DFT results

PBEsol on r2SCAN+rVV10 geometries run on a free-standing (111) film of 5 cation layers cut from polar orthorhombic (Pca21) Hf0.5Zr0.5O2, polar axis c, Hf and Zr in alternate planes, with 2 × (O replaced by NH) on each face per 45 Å² cell (remark: not checked against measurements) finished: bulk energy difference ΔE, parent phase minus monoclinic (P21/c) phase = 55.2 meV per cation
RPBE run on osbornite (TiN), Re_Ti defect (remark: not checked against measurements) finished: lowest principal value of the force dipole tensor (positive when it dilates the crystal) = 0.7 eV, P2, elastic dipole tensor eigenvalue with P1 ≤ P2 ≤ P3 (positive for expansion) = 1.3 eV, elastic dipole tensor, max. principal value (> 0 for expansion) = 1.3 eV